Simulation summary

BiAsSe3, neutral Se vacancy (next to 3 Bi) in a sheet, 45 atoms per supercell by HISS+SOC (remark: doubtful) -> VBM depth below vacuum 5.7 eV